First-principles data

crystal, case, theory, remark, energy of segregation from the same kind of site in bulk RuAl to the most stable site (negative if bound) [eV]
Mg substituting for Al at the Σ3 (112)[1-10] symmetric tilt grain boundary in CsCl-type RuAl, 1.15 solute atoms per nm², RPBE, not checked against measurements, -0.30